First-principles data

Formula, Symmetry, Theory, Remark, Formation energy per atom [eV/atom]
monoclinic GeSn2Se6, No. 12, r2SCAN, doubtful: it includes the strain energy of another functional's geometry, -0.33